Calculated properties

1. the second transition state in the aqueous cleavage of the Ti-N bond of Ti(OH)3-NHTi(OH)3 (a cluster model of the oxidised surface of a nitride of Ti) by HO2⁻ (keeping its O-O bond), 3 further explicit waters, etchant at 1 mol/L, a path on which the metal first binds the new group; at this point: H transfer: ωB97M-V/SMD//B3LYP-D4 Wiberg bond order between the central Ti and the leaving N 0.50, intrinsic atomic orbital (IAO) charge on the Ti center 1.37 e, charge of the departing N atom in the intrinsic atomic orbital basis -0.96 e
2. transition state in the aqueous cleavage of the Ti-N bond of Ti(OOH)(OH)2-NHTi(OH)3 (a cluster model of titanium nitride in peroxide) by water, 3 further explicit waters, in pure water, hydrolysis; at this point: Ti-N breaks and H transfer: ωB97M-V/SMD//B3LYP-D4 Wiberg bond order between the central Ti and the leaving N 0.08, intrinsic atomic orbital (IAO) charge on the Ti center 1.48 e, charge of the departing N atom in the intrinsic atomic orbital basis -0.91 e